According to a mean-field microkinetic model on RPBE//rev-vdW-DF2 (worse than guessing on published processes), thermal ALD of Mo on Mo(111) from Mo(CO)6, then NH3 (doses: 10 Pa for 2 s then 100 Pa for 10 s, with 5 s purges) (remark: this model missed its lab check; the model has no sink for the precursor's carbon, so any that stays limits growth; saturation is unsure, as dense layers rebuild the surface; no growth of Mo, with solid C favoured; that may be false, as this functional puts deposition too far uphill) has a net Mo growth per cycle (100 °C) of 0.0054 atoms/nm². According to a mean-field microkinetic model on rev-vdW-DF2 (worse than guessing on published processes), thermal ALD of MoSi2 on Si-terminated tetragonal MoSi2(112) from MoH2Cp2, then SiH4, then H2 (doses: 10 Pa for 2 s then 100 Pa for 10 s then 100 Pa for 10 s, with 5 s purges) (remark: this model missed its lab check; growth from the precursor alone may be false; the model has no sink for the precursor's carbon, so any that stays limits growth; saturation is unsure, as dense layers rebuild the surface; no growth of MoSi2; that may be false, as this functional puts deposition too far uphill) has a net Mo growth per cycle (200 °C) of 0.00 atoms/nm² and a net Si growth per cycle (200 °C) of 0.00 atoms/nm².